First-principles data

Hf3N4 (Cmcm, orthorhombic), helium at an interstitial site (He_i) by r2SCAN -> E_b of one added He atom -2.51 eV, lattice volume expansion due to a single helium interstitial 9.1 Å³, change in total cell magnetisation on addition of one helium atom 0.00 μB
Zr30BeIn4CBi18 (P31m, trigonal) by r2SCAN -> formation energy from the elements -0.5 eV per atom
ScOF (P4_2/m, tetragonal) by r²SCAN+rVV10 -> shear elastic modulus 62 GPa, E-modulus 162 GPa
Al7O9N (C2/m, monoclinic) by r2SCAN -> magnetic moment 0.0 μB/atom
tetragonal GaAgS2 by HSE06+D3 -> magnetic moment 0.0 μB/atom
AgCa15O16 (C2/m, monoclinic) by r²SCAN0 -> ρ 3.69 g/cm3, energy above the lowest-energy combination of other phases 16 meV per atom
Au2Cd3 (P-3m1) by r2SCAN -> ρ 11.44 g/cm3, energy above the lowest-energy combination of other phases -8 meV per atom, E_coh per atom 2.23 eV per atom, electronic DOS g(E_F) 0.33 per eV per atom
Hg2Ta3Sc2C4 (P6_3/mmc, hexagonal), (0001) surface plane by the study of adsorption in HSE06 (starting from r²SCAN's structures) -> O adsorption energy (HSE06) 1.91 eV
(C16H17ONTe)(C16H17O2N) (P1, triclinic), (011) surface plane by r²SCAN+D4 -> surface formation energy 0.1 J/m2
Li2Cr2O7 (C2/c) by DD-r²SCANH -> theoretical bandgap 5.3 eV
TiBaN2 (Pbca, orthorhombic) by HSE06 -> theoretical smallest direct band-gap energy E_g,dir 2.99 eV, theoretical band gap with SOC 2.99 eV
Al2Ni4FeTi (P4/mmm, tetragonal), (112) surface plane by PET-MAD, on structures that it relaxed and DFT didn't (remark: on (112), with the saddle 0.24 eV below the gas) -> activation energy for dissociative chemisorption of NH3(g) (ML potential energies and geometries) 0.00 eV
Sn2BeMgP4 (I-4, tetragonal), (211) surface plane by r2SCAN -> surface formation energy 0.9 J/m2
ilmenite NaSbO3 (R-3) by rev-vdW-DF2 -> formation energy from the elements -1.7 eV per atom
BiTi3 (I4/mmm, tetragonal), (100) surface plane by PBEsol -> workfunction 3.9 eV
LiTaTeO6 (P42nm), (110) surface by r2SCAN -> ionization potential (IP) 7.9 eV
ReCu2O5 (C2/m, monoclinic) by r2SCAN -> formation energy from the elements -1.2 eV per atom
ReW6AgBa20O42 (R-3, rhombohedral) by r²SCANh -> atomic volume 16 Å3/atom
L21 GaHfNi2, (311) surface plane, spin-restricted by r2SCAN -> workfunction 4.3 eV
Ti7Zr5O24 (Pc, monoclinic) by r2SCAN -> ion-clamped dielectric constant (r²SCAN) 5.77
Zr2N2Te (P-3m1) by r2SCAN -> ρ 6.69 g/cm3, energy above the lowest-energy combination of other phases -59 meV per atom, E_coh per atom 6.28 eV per atom, electronic DOS g(E_F) 0.11 per eV per atom
Pb15RhS32 (I4), (211) surface by r2SCAN -> surface formation energy 0.4 J/m2
Tc3C2 (R-3m, rhombohedral) by r2SCAN -> compression modulus 365 GPa
TlCu7Pd24S14 (Cm) by r2SCAN (remark: with spin-orbit coupling) -> energy above the lowest-energy combination of other phases 42 meV per atom